{"compound": "B1 hafnium mononitride", "method": "DFT (r2SCAN)", "lattice constant a [Å]": 4.512, "density [g/cm³]": 13.92, "mean distance to the nearest neighbour [Å]": 2.256, "mean distance from Hf to its 6 nearest neighbours [Å]": 2.256, "measured": "a = 4.51 Å (cubic, combustion-synthesized powder), density = 13.84 g/cm³ (fcc, theoretical density)"}
{"compound": "Cd4SSeTe2", "space_group": "R3m", "system": "neutral Cd vacancy (next to 1 S and 3 Se), 32-atom cell", "method": "DFT-PBEsol", "mean outward shift of the defect site's first shell of neighbours [Å]": -0.138, "largest shift of a host atom [Å]": 0.175}